DFT results

crystal  symmetry  functional  result
NiO₅Sc₂  Pbcn  r²SCAN+U  theoretical density 4.67 g/cc; energy relative to the most stable decomposition products 122 meV atom⁻¹
FeLi₂S₅Y₂  P2₁/m  r2SCAN meta-GGA  theoretical density 3.23 g/cc; energy relative to the most stable decomposition products 48 meV atom⁻¹; cohesive energy per atom 4.84 eV/atom